DFT results

When an interstitial platinum atom in low quartz (silicon dioxide) (lowest-energy configuration for each charge state) is calculated with r2SCAN meta-GGA (remark: not checked against measurements), the ΔV_rel (q = +1, EF = EV) is 16.5 Å³ and the relaxation volume for q = +1, EF at the CBM is 31.4 Å³.
We ran HSE06 hybrid DFT on a vacancy on the oxygen sublattice in corundum (aluminium oxide) (lowest-energy configuration for each charge state) (remark: not checked against measurements) and found that its ΔV_rel (q = +1, EF = EV) is 0.8 Å³ and its relaxation volume for q = +1, EF at the CBM is 9.0 Å³.
We ran DD-r²SCAN on a pair made of arsenic incorporated on the silicon sublattice and fluorine incorporated on the carbon sublattice in 4H-carborundum (P63mc) (lowest-energy configuration for each charge state) (remark: not checked against measurements) and found that its defect relaxation volume for q = 0 is 8.8 Å³, its slope of the defect formation energy versus biaxial strain in the (001) plane (tensile positive) for charge state 0 is -58 meV/%, its strain sensitivity of the defect formation energy under [100] uniaxial tensile stress, signed minimum over orientations (q = 0) is -103 meV/% and its dE_f/dε for uniaxial stress ∥ [100] (ε > 0 in tension, q = 0, max. over orientations) is 113 meV/%.
We ran r2SCAN meta-GGA on a pair made of fluorine incorporated on the oxygen sublattice and a vacancy on the oxygen sublattice in polar orthorhombic hafnium dioxide (Pca21) (in the most stable geometry along its diffusion pathway) (remark: the pair may not be bound; a rival form or path lies close; not checked against measurements) and found that its ΔV_rel (q = +3, EF = EV) is 2.2 Å³ and its relaxation volume for q = +3, EF at the CBM is 7.6 Å³.
We ran HSE06 hybrid DFT on silicon incorporated on the nitrogen sublattice in wurtzite aluminium nitride (lowest-energy configuration for each charge state) (remark: not checked against measurements) and found that its ΔV_rel (q = +1, EF = EV) is 16.4 Å³, its relaxation volume for q = +1, EF at the CBM is 23.4 Å³, its formation energy shift per percent of tensile biaxial (001) strain, q = +1, at EF = EV is -277 meV/%, its minimum ∂E_form/∂ε over orientations, uniaxial tension along [100] with lateral relaxation, charge state +1, Fermi level at Ev is -123 meV/% and its strain coefficient of the formation energy (tension positive) for uniaxial loading along [100] with free lateral relaxation, most positive over orientations, charge +1, Fermi level at EV is -50 meV/%.
When antimony incorporated on the nitrogen sublattice in beta-trisilicon tetranitride (lowest-energy configuration for each charge state) is calculated with DD-r²SCAN (remark: not checked against measurements), the ΔV_rel (q = -2, EF = EV) is 14.7 Å³, the relaxation volume for q = -2, EF at the CBM is 10.2 Å³, the formation energy shift per percent of tensile biaxial (001) strain, q = -2, at EF = EV is -212 meV/%, the minimum ∂E_form/∂ε over orientations, uniaxial tension along [100] with lateral relaxation, charge state -2, Fermi level at Ev is -172 meV/% and the strain coefficient of the formation energy (tension positive) for uniaxial loading along [100] with free lateral relaxation, most positive over orientations, charge -2, Fermi level at EV is 80 meV/%.
When an interstitial carbon atom in B31 nickel monosilicide (in the most stable geometry along its diffusion pathway) is calculated with DFT (PBEsol) (remark: a rival form or path lies close; not checked against measurements), the Ω_rel is 9.2 Å³.
We ran DD-r²SCAN on a pair made of a vacancy on the germanium sublattice and an interstitial fluorine atom in zinc-blende SiGe (ordered phase of the alloy, minimum-energy defect configuration at each q) (remark: the spin is unsure; not checked against measurements) and found that its ΔV_rel (q = -1, EF = EV) is -2.0 Å³, its relaxation volume for q = -1, EF at the CBM is 0.6 Å³, its (dE_f/dε_∥)_min over orientations, (001) biaxial strain, tension positive, q = -1, EF = E_VBM is 9 meV/%, its max. slope of formation energy vs. (001) biaxial tensile strain across orientational variants of the defect, q = -1, EF = VBM is 17 meV/%, its minimum ∂E_form/∂ε over orientations, uniaxial tension along [110] with lateral relaxation, charge state -1, Fermi level at Ev is -31 meV/% and its strain coefficient of the formation energy (tension positive) for uniaxial loading along [110] with free lateral relaxation, most positive over orientations, charge -1, Fermi level at EV is 43 meV/%.